{"compound": "InAlBi2", "space_group": "Pmmn", "method": "HSE06 hybrid DFT", "density of states within about 0.2 eV of the Fermi energy [states/eV per atom]": 0.359}
{"compound": "ordered Sn0.5Ge0.25Si0.25", "space_group": "Pmm2, No. 25", "system": "external pressure of 0.5 GPa", "method": "HSE06 hybrid DFT", "density of states within about 0.2 eV of the Fermi energy [states/eV per atom]": 0.015}